compound & space group & method & remark & bulk modulus K [GPa] \\
\hline
Ti3RhCo2 & P4/mmm & r2SCAN meta-GGA & doubtful & 177 \\
LaPd4Al3 & R-3m & HISS & - & 113 \\
W2NbSb & P42/mmc & DFT (PBEsol) & - & 237 \\
AlLa2 & P4/mmm & DFT (PBEsol) & - & 38 \\